* β-trisilicon tetranitride [P63/m], interstitial P diffusion, path: the lowest for long-range travel along one line, charge -1: HSE06 (remark: not checked against measurements) lowest principal value of the elastic dipole difference, saddle point minus orientation-averaged ground state (positive = expansive) -13.0 eV, middle eigenvalue of ΔP = P_saddle − ⟨P_ground state⟩, with ⟨ ⟩ the average over orientations (positive for lattice expansion) 0.5 eV, ΔP_max, largest principal elastic dipole of the transition state after subtracting the orientation-averaged ground-state dipole (positive for dilatation of the crystal) 4.0 eV
* aqueous Si–H cleavage reaction between NH3 and Si(OSiH3)3-H (a molecular model of the native oxide layer on Si), 3 added explicit waters, c(etchant) = 1 mol/L, along the associative path: LC-ωPBE-D3(BJ)/SMD//B3LYP-D4 (remark: this method missed its lab check) Gibbs free energy of association of the separated reactants into the reactant complex at 25 °C 38.9 kJ mol⁻¹, Gibbs energy of the first transition state relative to the separated reactants (Si-N forms and Si-O forms, 25 °C) 90.5 kJ/mol, G(adduct intermediate) − G(separated reactants) at 25 °C 69.4 kJ mol⁻¹, relative Gibbs free energy of transition state 2 at 25 °C (Si–H bond cleavage plus 3 H transfers, separated reactants = 0) 128.8 kJ mol⁻¹, ΔG of the product complex vs. separated reactants (25 °C) -36.4 kJ mol⁻¹
* Sn(NH2) + H⁺ dissociation channel of isolated SnH(NH2)⁺: ωB97M-V//ωB97X-D3(BJ) (remark: not checked against measurements) dissociation energy at 0 K 7.66 eV
* fluorinated monoclinic-phase ZrO2(-111) in a rearranged configuration with surface fluorine, at an adsorbed HF loading of 0.8/nm², periodic surface cell, 1.33 nm² in area: r2SCAN+rVV10 (remark: a rebuilt layer, which a real surface needn't reach) Q_Bader (mean) of added F bound to 2 Zr -0.75 e, mean bonded F-Zr interatomic distance, added F attached to 2 Zr 2.132 angstrom
* amorphous Al2O3 with 7.2 OH groups/nm², F atom (bonded to Al of the surface; accepting an H bond from O; one of 2 alike) of reacted ClF3 (split into ClFO (with O from the slab, with no bond to the surface) and 2 × F (on Al)), 0.90 nm⁻² coverage: r2SCAN ΔSCF on r2SCAN+rVV10 geometries (remark: not checked against measurements; one small patch, and a learned potential made the glass; the surface is metastable, as it has a lower form; other products may be lower) F 1s core-electron binding energy (CEBE) shift referenced to the mean CEBE of the inequivalent F atoms attached to Cl in an isolated ClF3 molecule -4.20 eV, initial-state part of the F 1s shift (relative to F bonded to Cl in gaseous ClF3, the mean over its unlike such atoms) -3.25 eV, final-state (screening) part of the F 1s shift (relative to F bonded to Cl in gaseous ClF3, the mean over its unlike such atoms) -0.95 eV
* gaseous La(iPr-fmd)⁻, doublet, anion of: (N,N'-diisopropylformamidinato)lanthanum: ωB97X-D3(BJ) zero point energy (ZPE) 5.862 eV
* F dopant at the O site of amorphous In-Zn-O with cation ratio In:Zn = 1:1, O site whose first shell was In at 2.08, 2.09, 2.26 and 2.33 Å, electron chemical potential at the CBM, atomic chemical potentials set by ½F2 and ½O2: DD-PBE0 (remark: a learned potential made the glass; not checked against measurements; one site in one model) formation energy of the defect in the +1 charge state -1.34 eV
* isolated neutral Sc–Rh diatomic system, different orbitals for different spins, lowest state found: scalar-relativistic r2SCAN 2M_S at R = 0.25 Å 0.00, 2M_S at R = 0.3 Å 0.00, 2M_S at R = 0.35 Å 0.00, 2M_S at R = 0.4 Å 2, 2M_S at R = 0.6 Å 2, 2M_S at R = 0.7 Å 0.00
* amorphous SiO2 with 4.1 OH per nm², C atom (in C3H10N, which has no bond to the surface; bonded to 3 H and N) of reacted HNEtMe (turned into C3H10N (with H from the slab, with no bond to the surface)), coverage 0.69 per nm²: r2SCAN on r2SCAN+rVV10 geometries (remark: one small patch, and a learned potential made the glass; the surface is metastable, as it has a lower form; other products may be lower) atoms-in-molecules (AIM) charge on C in the ground state 0.30 e, q_Bader(C) with the core hole (hole charge included) -0.78 e, Bader electron gain ΔN of the adsorbate in response to core ionization (overestimates the transferred charge) 0.07
* amorphous AlN, one H2 molecule, at one cell's lowest site, centred 2.25 Å from the nearest atom of the undisturbed glass, closest contact H to N 2.01 Å: PBE0-D3(BJ) on r2SCAN+rVV10 geometries (remark: not checked against measurements; a learned potential made the glass; for the intact gas, which may also react with the glass) solution energy (relative to the free gas, negative if bound) 0.40 eV
* bond scission in a free SiH3(OCH2CF3) molecule to form SiH3 and OCH2CF3: CCSD(T)//ωB97X-D3(BJ) (remark: not checked against measurements) bond dissociation energy (BDE) at 0 K 4.81 eV
* gas-phase reaction TiEt4 + H2O → TiEt3(OH) + C2H6: PBE0-D3(BJ) (remark: not checked against measurements) ΔH_rxn at 298 K -176.9 kJ mol⁻¹, entropy of reaction at 298 K and 1 bar -3 J/(mol K)
* ZrCl4 adsorbed on amorphous HfO2 with 6.7 F per nm², associative (non-dissociative) adsorption at 0.84 nm⁻²: RPBE-D3//r2SCAN+rVV10 (remark: not checked against measurements; one small patch, and a learned potential made the glass; the surface is metastable, as it has a lower form; a bond of the surface opens) electronic adsorption energy ΔE_ads, exothermic negative -1.34 eV
* antipolar Pbca-Hf0.5Zr0.5O2 with 6.25% of the host cations replaced by germanium, epitaxial constraint: polar phase (001), biaxial strain -2%, orientation of lowest energy for this phase, 1 SQS, Hf15Zr15Ge2O64: r2SCAN+rVV10 average effective coordination number of Ge 5.7, mean bond length around Ge 1.938 angstrom, average effective coordination number of Hf 6.8, mean bond length around Hf 2.122 angstrom, average effective coordination number of Zr 6.8, mean bond length around Zr 2.134 angstrom
* a-Al3O3N, one H2 molecule, diffusion-path bottleneck for a single cell, surrounding ring of 4 Al, 1 N and 3 O, nearest atom of the undisturbed glass 0.94 Å from the centre, closest gas–glass pair H–O at 1.60 Å, evaluated at the transition state: r2SCAN+rVV10 (remark: a learned potential made the glass; bonds of the glass change; for the intact gas, which may also react with the glass) highest harmonic normal-mode frequency of the gas species with the glass network fixed 4040 cm^-1, 2nd highest harmonic frequency of the guest (host atoms fixed) 1340 cm^-1, ω_harm of the guest (3rd highest mode, fixed host) 1160 cm^-1, 4th highest harmonic frequency of the guest (host atoms fixed) 820 cm^-1, 5th highest harmonic frequency of the guest (host atoms fixed) 610 cm^-1
* adsorbed CH2CCH2 on Al/Rh-terminated RhAl(110): detailed balance with unit sticking on optB88-vdW//rev-vdW-DF2 (remark: the same calculation in rev-vdW-DF2 missed its lab check on binding energies) log10(k_des/s⁻¹) at 200 °C 1.6, log10(k_des/s⁻¹) at 300 °C 4.3, log10(k_des/s⁻¹) at 400 °C 6.3
* gas-phase reaction Ru(Me-amd)2(CO)2 → Ru(Me-amd)(CH3)(CO)2 + CH3NCNCH3, Me-amd: N,N'-dimethylacetamidinate: CCSD(T)//PBE0-D3(BJ) (remark: not checked against measurements) ΔrH(298 K) 210.2 kJ mol⁻¹
* an interstitial O2 molecule in amorphous In-Ga-Zn oxide (In:Ga:Zn = 5:1:6), at a site beside a void where it rests at charge 0 as a triplet O2 molecule, with O bonded to no metal, and O bonded to In at 2.60 Å, Fermi level at the conduction band minimum, against O2 gas: HSE06 (relaxed in HSE06) (remark: a learned potential made the glass; not checked against measurements, and a related check on crystals missed; without dispersion; one site in one model) formation energy of the defect in the 0 charge state 1.28 eV, formation energy of the defect in the -1 charge state 0.59 eV
* Al(C2H5)Br2* → Al(C2H5)Br* + Br* step on the Al-terminated γ-TiAl(110) slab: rev-vdW-DF2 aluminum-bromine distance in the activated complex (bond being broken) 3.21 angstrom, abs(ν_imag) at the TS, rigid slab 35 cm^-1, transition-state net Bader charge of the adsorbate -1.25 e, ZPE(TS) − ZPE(reactant state) 0.00 eV
* silicon (100) surface in the 2×1 reconstruction with one hydrogen atom bonded to each dimer atom, surface Si atom (bonded to H and 2 Si, and to Br of the adsorbate; level with the adsorbate-free surface's top heavy atom; one of 2 alike) beside reacted Br2 (split into 2 × Br (on Si)), 0.85 nm⁻² coverage: PBEsol ΔSCF on r2SCAN+rVV10 geometries (remark: its lab check passed, but had no case like this; other products may be lower) Si 2p3/2 core ionization energy (relative to the vacuum level of the surface with no adsorbate, calibrated using one experimental peak) 104.83 eV, ΔBE(Si 2p3/2) vs. the substrate peak 0.84 eV
* bixbyite diindium trioxide [Ia-3], complex formed by an O monovacancy and N substituting for O, most stable configuration on the diffusion path: PBEsol (remark: a rival form or path lies close; not checked against measurements) lowest principal value of the force dipole tensor at defect charge q = +1, Fermi level at the top of the valence band (positive when it dilates the crystal) 2.6 eV, middle of the three eigenvalues of the elastic dipole P, charge state q = +1, Fermi level pinned at the VBM, P > 0 for expansion 4.1 eV, largest principal elastic dipole component, q = +1, Fermi level referenced to and set at the VBM (positive sign for lattice dilation) 5.9 eV
* rutile TiO2 with 2 Zr for Ti in 8 formula units, one quasi-random cell, stress-free, space group P1, the ideal rutile cell's axes a ≤ b: PBEsol (remark: not checked against measurements; undoped rutile TiO2 comes out much too soft; includes local shifts around the defects) average a-axis polar displacement of titanium atoms 0.032 angstrom, average Ti polar off-centering along b 0.081 angstrom, mean Ti polar displacement along the c axis 0.011 angstrom
* wurtzite AlN with In on 8.33% of the cation sites, (0001) film at -1% biaxial strain, one quasi-random Al44In4N48 cell, uniform polarization reversal through the layered hexagonal structure: PBEsol (remark: not checked against measurements) switching barrier Eb 516.1 meV per formula unit, energy difference between the reversed and initial states at fixed dopant positions 0.0 meV per formula unit, spontaneous polarisation along c, taken as half the switched charge 136.5 μC/cm²
* polar orthorhombic (Pca21) HfO2 with W on 12.5% of the cation sites and compensating vacancies on 6.25% of the cation sites, stress-free, one quasi-random Hf26W4O64 cell: PBEsol (remark: not checked against measurements) unit-cell edge length a 5.253 angstrom, b-axis lattice parameter 5.000 angstrom, unit-cell edge c 5.050 angstrom